DFT results

Crystal; Case; Functional; Result
gaseous RuI(CO)4⁺; singlet, cation of: tetracarbonyliodoruthenium; ωB97X-D3(BJ); max. bond angle C-Ru-I 160 deg
gaseous Ru(allyl)I(CO)3⁺; doublet, cation of: (allyl)tricarbonyliodoruthenium; ωB97X-D3(BJ); "max. bond angle C-Ru-I 105 deg; smallest C-Ru-allyl angle 92 degrees; largest C-Ru-allyl angle 123 degrees; I-Ru-allyl angle 132 degrees"